First-principles data

low-density a-InGaZnO₄ model with ρ = 5.24 g·cm⁻³, H atom (of a hydroxyl; nearest O at 0.968 and 2.52 Å; its O has Zn at 2.04 Å (which has 4 O), Zn at 2.18 Å (5 O), In at 2.24 Å (5 O)) at interstitial H (charge -1; as a hydroxyl; nearest metals Zn at 2.5 Å, In at 2.7 Å, Zn at 2.7 Å, Ga at 3.0 Å and Zn at 3.2 Å) by r²SCAN (remark: such values missed their lab check, which had only other elements; a learned potential made the glass; metals trap two of the electrons, and in HSE06 such forms are almost never as stable as charge +1; includes a lasting rearrangement of the glass) -> ²H quadrupole coupling C_Q (eQV_zz/h) 0.301 MHz, quadrupolar asymmetry 0.02